First-principles data

crystal & symmetry & method & result \\
\hline
Rh$_{15}$SnY$_{16}$ & No. 225 & r²SCAN & density 7.86 g/cm³; energy above competing phases 35 meV/atom; cohesive energy 5.55 eV/atom; states at Fermi level 0.42 per eV per atom \\
Sr7CrZr8(BO3)16 & P-1 & r²SCAN0 & density 4.09 g/cm³; energy above competing phases 24 meV/atom \\
Ca3Pd2 & R-3 & r²SCAN & density 4.27 g/cm³; energy above competing phases -18 meV/atom; cohesive energy 3.51 eV/atom; states at Fermi level 0.37 per eV per atom \\
BeCl$_{4}$Tl$_{2}$ & No. 62 & r²SCAN+rVV10 & density 5.21 g/cm³; energy above competing phases -13 meV/atom; cohesive energy 3.46 eV/atom \\